a-InGaZnO₄ at a low density of 5.53 g/cm³, O atom (of those within 4 Å) whose 1s level changes most at an O vacancy (charge +2) by r2SCAN with half a core hole (remark: such values missed their lab check; a learned potential made the glass; some sites include a lasting rearrangement of the glass) -> O K-edge XAS leading-edge position at a cross section of 0.25 Mb, averaged across 16 absorbing sites, with 1 eV broadening and energies calibrated to the measured ZnO peak 531.68 eV, lowest O K-edge XAS onset energy among 16 sites (at a cross section of 0.25 Mb, broadened by 1 eV, aligned to the experimental ZnO peak) 530.53 eV, highest site-resolved O K-edge NEXAFS onset (16 sites, threshold of 0.25 Mb, spectra broadened by 1 eV and calibrated to the experimental peak of ZnO) 533.21 eV, SD (1σ) of the O K-edge XANES onset energy over 16 sites 0.80 eV, O K-edge XAS centroid (528–548 eV, 1 eV broadening, calibrated to the measured ZnO peak, averaged over 16 sites) 538.64 eV, O K-edge XANES centroid energy (min. of 16 sites, range 528–548 eV, broadening 1 eV, calibrated to the expt. ZnO peak) 538.15 eV
amorphous In-Ga oxide (In:Ga = 1:1), O atom (neighbours Ga at 1.85 Å (which has 5 O), In at 2.01 Å (5 O), In at 2.25 Å (6 O)), defect-free, quenched sample 1, 1 eV broadening, energy scale calibrated to ZnO's measured peak by LAK with a full core hole on r2SCAN geometries (remark: such values missed their lab check; a learned potential made the glass) -> E_onset (O K-edge, σ = 0.25 Mb) 531.45 eV, center of mass of the O K-edge XAS spectrum between 528 and 548 eV 538.46 eV, location of the 1st of 4 maxima in the O K-edge absorption cross-section 534.0 eV, E_peak (O K-edge XAS, 2nd of 4 peaks) 536.2 eV, O K-edge photoabsorption peak location (no. 3 of 4) 541.2 eV, O K-edge XAS peak position (4th of 4 peaks) 546.8 eV